Simulation summary

r²SCAN+rVV10 gives gadolinium bismuthide (Fm-3m) a largest atomic moment of 7.10 μB, a magnetisation of 0.00 T, a size of the spin polarisation at Fermi level of 0.0 % and a lead of parallel spins over the best other order of -11.7 meV per magnetic atom. DFT-PBE predicts that V3B2O8 (C2/m) has a net magnetic moment of 0.00 μB/atom. DFT (r2SCAN) predicts that Cr2Mn2MgO8 (C2/m) has a largest atomic moment of 2.48 μB, a magnetisation of 0.00 T and a lead of parallel spins over the best other order of -17 meV per magnetic atom. r²SCAN+rVV10 predicts that RbNi3O4 (P4/mmm) (remark: the magnetic order is undecided) has a largest atomic moment of 0.98 μB, a magnetisation of 0.29 T and a lead of parallel spins over the best other order of 0.0 meV per magnetic atom. r²SCAN+U gives KAg2FeV2O8 (P-3) a density of 4.75 g/cm³ and an energy above competing phases of -7 meV/atom. DFT-PBE predicts that VLaN3 (Pm-3m) has a formation energy of -0.84 eV/atom. r²SCAN+U predicts that FeNiAc2O6 (Fm-3m) has a computed band gap of 0.00 eV. r²SCAN+rVV10 gives NbZn (R-3m) a computed band gap of 0.00 eV. DFT (r2SCAN) gives RbNiO2 (C2/m) a share of O p in the valence edge of 56 %. DFT (r2SCAN) gives Ni5Fe4Si3 (Imm2) a volume of 11.1 Å³/atom. DFT (r2SCAN) predicts that Pb8Mg15Pm (F-43m) has a formation energy of -0.18 eV/atom. r²SCAN+D4 gives N3S3Cl3 (P21/m) a volume of 20.6 Å³/atom.